Computed values

GGA-PBEsol predicts that In2GaAlSb4 [I-42m, #121] has a formation energy of -0.09 eV/atom. rev-vdW-DF2 predicts that HfSnS2 [R-3m, #166] has a formation energy of -1.30 eV/atom. GGA-PBEsol gives AgInSnTe3Se [P1, #1] a formation energy of -0.22 eV/atom. HSE06 hybrid DFT gives In4PAs2Sb [R3m, #160] a formation energy of -0.29 eV/atom. HSE06 hybrid DFT predicts that ScRhCd4 [F-43m, #216] has a formation energy of -0.15 eV/atom. GGA-PBEsol gives TiTaGe [P4/nmm, #129] a formation energy of -0.49 eV/atom. r2SCAN meta-GGA predicts that Mg2Hf2As3P [Pm] has a formation energy of -0.97 eV/atom. r2SCAN meta-GGA gives K2PbSnSb2 [P3m1] a formation energy of -0.43 eV/atom. DFT-LDA predicts that ordered BaS0.2Se0.8 [Immm, #71] (remark: doubtful: it includes the strain energy of another functional's geometry) has a formation energy of -2.08 eV/atom. vdW-DF-cx gives BaLaZr2O6 [P4/mmm, #123] (remark: doubtful: it includes the strain energy of another functional's geometry) a formation energy of -3.51 eV/atom. HSE06 hybrid DFT gives Zn3Ge3P3Sb2As [Cm] a formation energy of -0.16 eV/atom. optB88-vdW gives La2PdIrMg4 [Amm2, #38] (remark: doubtful: it includes the strain energy of another functional's geometry) a formation energy of -0.54 eV/atom. HSE06 hybrid DFT predicts that Sr4CdSnP2As2 [Pm, #6] has a formation energy of -0.92 eV/atom. r2SCAN+D3(BJ)+SOC predicts that KZn2AlS4 [I-42m, #121] has a formation energy of -1.15 eV/atom. TM predicts that HfZr2Co3Ni3Ga3 [Imm2, #44] (remark: doubtful: it includes the strain energy of another functional's geometry) has a formation energy of -0.53 eV/atom. r2SCAN+D3(BJ) predicts that TaB2F8 [C2/m, #12] has a formation energy of -2.50 eV/atom.